Simulation summary

Compound; Symmetry; Case; Theory; Remark; Result
Zn4SeS3; No. 215; Br_S, ordered phase of the alloy; DD-RSH-CAM; -; "r_min(Br–Zn), charge state q = +1 2.62 Å; distance of the Br atom from the lattice site, charge +1 0.00 Å; r_min(Br–Zn), charge state q = -1 2.43 Å; distance of the Br atom from the lattice site, charge -1 0.67 Å"
Si2H6 adsorbed on Ir(111) precovered with 1.9 hfac per nm²; -; 1.61 nm² cell, hfac: hexafluoroacetylacetonate; RPBE//rev-vdW-DF2; "the same calculation in rev-vdW-DF2 missed its lab check on clean surfaces; an adsorbed state may be short-lived; only a state on top of the layer, and a chemisorbed one may have been missed; it may split as it lands"; adsorption energy E_ads (negative = bound) 0.25 eV
rhombohedral BaTiO3; -; Au_Ba, each chemical potential set to the energy per atom of the pure element; r2SCAN with HSE06 band edges; not checked against measurements; "midgap formation energy 8.73 eV; ground-state defect charge for EF − EV = Eg/2 -1 e"
entrance-channel complex of the gas-phase ReF6 + AlI3 → ReF5I + AlFI2 exchange reaction; -; doublet spin state; ωB97X-D3(BJ); -; "Al–F distance (bond formed in the reaction) 1.97 Å; Mayer bond order of the Al–F bond formed in the reaction 0.36"
(001)-oriented polar orthorhombic Hf0.5Zr0.5O2 (space group Pca2_1) between short-circuited titanium-terminated TiB2(0001) electrodes; -; 8 cation planes thick, ordered alloy, AlB2-type TiB2 strained to fit the film, abrupt single-domain model, polarization counted from cubic fluorite, polarized from bottom to top, with one O moved from the film's outermost layer into the electrode at the top interface, one per 79 Å², neutral cell, planes counted from the interface that the polarization points away from; r2SCAN+rVV10; not checked against measurements; "defect-induced band-edge shift in cation plane 1 (referenced to EF) 0.02 eV; defect-induced band-edge shift in cation plane 2 (referenced to EF) 0.05 eV; defect-induced band-edge shift in cation plane 3 (referenced to EF) 0.07 eV; defect-induced band-edge shift in cation plane 4 (referenced to EF) 0.10 eV; defect-induced band-edge shift in cation plane 5 (referenced to EF) 0.13 eV; defect-induced band-edge shift in cation plane 6 (referenced to EF) 0.22 eV"
amorphous In-Zn oxide (In:Zn = 1:1); -; "O atom (bonded to 1 In and 3 Zn; 3.55 Å from the defect) at interstitial H (charge -1; as H on metal; nearest metals In at 1.8 Å, In at 1.9 Å, Zn at 2.9 Å, Zn at 3.0 Å and Zn at 3.2 Å)"; LAK on r2SCAN geometries; "such values missed their lab check; a learned potential made the glass; usually not the lowest form at this charge"; ¹⁷O quadrupole coupling constant (C_Q) 2.72 MHz
the reaction HI* → H* + I* on Mo(110) precovered with 2.3 acac per nm²; -; 1.75 nm² cell, acac: acetylacetonate; harmonic transition-state theory on r2SCAN+rVV10//rev-vdW-DF2; "the same calculation in rev-vdW-DF2 missed its lab check on clean surfaces' barriers; the layer rearranges into a higher form than its reference, and a lower one may exist; the layer has a lower arrangement that the search missed; the saddle is mainly another motion than the bond's breaking"; log10 of the backward rate constant in site⁻¹ s⁻¹ at 300 °C and unit coverages -15.9
monoclinic HfO2; -; Y_Hf–Sn_Hf complex, charge 0, spin 1/2, about C1 symmetry, nucleus: Sn with 6 O at 2.00 to 2.13 Å, part of the defect, 2.71 Å from the atom with the most spin; r2SCAN on HSE06 geometries; the isotropic part lacks core polarization; "a_iso(¹¹⁹Sn) 83.7 MHz; axial component b of the tin-119 hyperfine tensor (A∥ = A_iso + 2b) 4.67 MHz"